When CH3CH2OH on Mo(110) with preadsorbed ethylbenzene (1.7 molecules/nm²) (1.75 nm² cell, PhEt: ethylbenzene) is calculated with r2SCAN+rVV10//rev-vdW-DF2 (remark: the same calculation in rev-vdW-DF2 missed its lab check on clean surfaces; the search may have missed a lower arrangement of the layer), the adsorption energy, with more negative values meaning stronger binding is -0.81 eV. When the reaction Al(Me-amd)Cl* → Al(Me-amd)* + Cl* on Al-terminated Ni2Al3(10-11) (Me-amd: N,N'-dimethylacetamidinate) is calculated with harmonic transition-state theory on r2SCAN+rVV10//rev-vdW-DF2 (remark: the same calculation in rev-vdW-DF2 missed its lab check on barriers), the decadic logarithm of the forward rate coefficient in s⁻¹ at 200 °C is 2.9, the decadic logarithm of the forward rate coefficient in s⁻¹ at 300 °C is 4.6, the decadic logarithm of the forward rate coefficient in s⁻¹ at 400 °C is 5.8 and the log10 of the site-normalized backward rate constant in s⁻¹ at unit coverages, 300 °C is 6.6. We ran B3LYP-D4/C-PCM on the aqueous cleavage of the Si-Si bond of Si(SiH3)F2-SiH3 (a cluster model of silicon) by OH⁻ (4 further explicit waters, etchant at 1 mol/L, associative path) (remark: this method missed its lab check) and found that its free-energy increase ΔG at 25 °C between the two states identified by ωB97M-V as setting the barrier is 54.8 kJ mol⁻¹. When O-deficient site (V_O) with 2 H added, close to the a-ZrO2/a-SiO2 interface (d_int = 1.2 Å (in a-ZrO2, from interface #1)) is calculated with DFT-HSE06 (remark: one site in one model; the passivant doesn't stay bonded at the defect; this method missed its lab check), the isotropic 91Zr hyperfine parameter at the most spin-polarized atom in charge state +3 is -157.9 MHz. We ran r2SCAN+rVV10 on a surface Al atom (bonded to F and 3 N; 1.7 Å below the adsorbate-free surface's top heavy atom; one of 3 alike) beside intact adsorbed aniline on F/AlN(0001) at θ = 0.75 F per surface Al (θ = 1.00 nm⁻²) (remark: the slab has an unscreened polarization field; a bond of the surface opens) and found that its aluminum–fluorine bond length is 1.66 Å, its length of the shortest aluminum–nitrogen bond is 1.90 Å and its d_max(Al–N) is 1.92 Å. We ran LAK ΔSCF on r2SCAN geometries on a Ga atom (with a share of the trapped electrons; neighbours O at 1.88, 1.89 and 1.95 Å; nearest metal Zn at 2.46 Å; 1.91 Å from the defect) at an O vacancy (charge 0; the missing O was bonded to 1 Ga and 3 Zn; nearest metals Zn at 1.2 Å, Ga at 1.9 Å, Zn at 2.3 Å, Zn at 2.6 Å and Zn at 3.6 Å) in amorphous In-Ga-Zn-O (In:Ga:Zn = 2:1:2) (remark: not checked against measurements; a learned potential made the glass) and found that its XPS chemical shift ΔEb of the Ga 2p level relative to its mean in the defect-free film is -0.78 eV. We ran r2SCAN with half a core hole on an O atom (of a hydroxyl; neighbours Zn at 1.97 Å (which has 4 O), Ga at 2.21 Å (5 O), In at 2.25 Å (6 O); H at 0.968 Å; 0.97 Å from the defect) at interstitial H (charge +1; as a hydroxyl; nearest metals Zn at 2.5 Å, Ga at 2.7 Å, In at 2.8 Å, Zn at 2.9 Å and Zn at 3.0 Å) in InGaZnO4 in a low-density amorphous state at 5.53 g/cm³ (remark: such values missed their lab check; a learned potential made the glass) and found that its O K-edge XANES onset shift (same atom, with defect minus without) is 2.65 eV and its O K-edge XAS centroid shift vs. the same atom in the defect-free structure is 1.19 eV. When Sr on Hf's site next to W on Hf's site in monoclinic HfO2 (P21/c) (charge -1, spin 1/2, about C1 symmetry, nucleus: Hf with 7 O at 2.03 to 2.24 Å, 3.55 Å from the atom with the most spin) is calculated with DD-PBE0 on HSE06 geometries, the Voronoi spin population of the atom is 0.001 electrons. We ran transition-state theory on RPBE with r2SCAN+rVV10's prefactor on a Mg adatom on W(100) (remark: the same calculation in r2SCAN+rVV10 missed its lab check on barriers) and found that its k_hop,2 per path, second-easiest direction (T = 25 °C) is 370 s⁻¹, its k_hop,2 per path, second-easiest direction (T = 100 °C) is 43000 s⁻¹, its k_hop,2 per path, second-easiest direction (T = 250 °C) is 9.9e+06 s⁻¹ and its k_hop,2 per path, second-easiest direction (T = 400 °C) is 2e+08 s⁻¹. We ran DFT-HSE06 on the complex formed by interstitial Cu and Ga incorporated on the Al sublattice in α-alumina (charge 0, spin 1/2, about C3 symmetry, nucleus: Cu with 1 Ga at 2.10 Å, 6 O at 2.12 to 2.17 Å and 1 Al at 2.28 Å, part of the defect, 2.1 Å from the atom with the most spin) (remark: transition-metal guests' couplings missed their lab check; this charge is never the stable one; much of the isotropic part may be the PAW potential's error; the orbital term is left out, and may be large) and found that its ⁶³Cu principal hyperfine coupling constant (smallest in magnitude) is 877 MHz, its intermediate-magnitude principal value of the ⁶³Cu hyperfine tensor is 877 MHz, its ⁶³Cu hyperfine A-tensor eigenvalue with the largest absolute value is 1117 MHz and its core-electron part A1c of the ⁶³Cu contact hyperfine coupling is -8.23 MHz. We ran r2SCAN on r2SCAN+rVV10 geometries on a C atom (bonded to 3 H and C) of intact adsorbed EtSH on clean Cu2O(111) surface (θ = 0.81 nm⁻²) (remark: another termination may be more stable; the surface is metastable, as it has a lower form) and found that its ground-state Bader charge of C is -0.06 e, its Bader charge of C with the core hole (hole charge included) is -1.11 e and its screening electrons gained by the adsorbate with the core hole (Bader count, which overstates charge transfer) is 0.19. When the reaction Ti-O + CH3OH → Ti-OCH3 + H-O of one molecule with one Ti-O bond in glassy TiO2 (breaking one 1.84 Å bond, chosen for its low saddle-point energy, between an attacked Ti with 6 O ligands and a leaving O linking 2 Ti at an angle of 101°) is calculated with transition-state theory on r2SCAN+rVV10 (remark: not checked against measurements; a learned potential made the glass; other bonds change too; may be several orders of magnitude too high; the search is unsure in glasses with a metal; no tunnelling or back reaction), the log10 of the first-order rate constant in s⁻¹ at 25 °C for a molecule adjacent to the bond is 8.1.